BEEF-vdW run on La2Pd5Ge2 in P4/mmm finished: electronic density of states near the Fermi level (within about 0.4 eV) = 0.475 states/eV per atom